Task: estimate the r²SCAN, of the electrons alone, at long wavelengths result for RbPbSb (space group Imm2).
Answer: refr. index 4.177 and optical anisotropy Δn 1.508

Q: What does r²SCAN, of the electrons alone, at long wavelengths give for cubic CsPbI3?
A: The refr. index is 2.322 and the optical anisotropy Δn is 0.000.
Experiment gives CsPbI3 (phase not stated) a refractive index of 2.46 (at 435 nm).